Computed values

## SiH3F (P21/c)
HSE06 results
computed band gap: 7.23 eV

## Ca2Cu4SnGe3 (P-4m2)
HSE06 results
computed band gap: 0.00 eV

## InZnLaSe3 (P21/m)
HSE06 results
computed band gap: 2.03 eV

## EuCaLi4Ge2 (Pmm2)
HSE06 results
computed band gap: 0.00 eV

## HfPd2Si2 (I4/mmm)
HSE06 results
computed band gap: 0.00 eV

## AlV2Ti2 (I4/mmm)
r2SCAN results
computed band gap: 0.00 eV

## AlKRb2As2 (Ibam)
HSE06 results
computed band gap: 1.33 eV

## Ba4SnI4 (C2/m)
HSE06 results
computed band gap: 0.58 eV

## Tl2ErBr5 (C2/c)
HSE06 results
remark: 4f levels left out
computed band gap: 4.09 eV

## LaCrO4 (I41/amd)
r²SCAN+U results
computed band gap: 0.50 eV

## Ca7HfN6 (Ibam)
r2SCAN results
computed band gap: 1.58 eV

## Cm2TeI2 (R-3m)
HSE06 results
computed band gap: 0.00 eV

## Mn2AgCl6 (P-31m)
r²SCAN+U results
computed band gap: 0.00 eV

## Pd2CuIn3 (P4/mmm)
r2SCAN results
computed band gap: 0.00 eV

## C7H8N4 (P21212)
HSE06 results
computed band gap: 5.52 eV

## WTa2Te4Se2 (P3m1)
r²SCAN+rVV10 results
computed band gap: 0.00 eV

## La2Cu3Zn6 (P-62m)
r2SCAN results
computed band gap: 0.00 eV

## BaBr2F8 (I-4)
HSE06 results
computed band gap: 5.23 eV

## Sc2RuAg3 (P4/mmm)
r2SCAN results
computed band gap: 0.00 eV

## Ta2Tl4S11 (P-1)
r²SCAN+rVV10 results
computed band gap: 1.59 eV

## V4Bi6SrO20 (P-1)
GW (G0W0@r²SCAN) results
computed band gap: 4.53 eV

## Y2Ce3LaN6 (C2/m)
HSE06 results
computed band gap: 0.00 eV

## Cd2BiHoO6 (R3)
HSE06 results
remark: 4f levels left out
computed band gap: 2.53 eV

## C4H8CdO6 (P21/c)
HSE06 results
computed band gap: 6.33 eV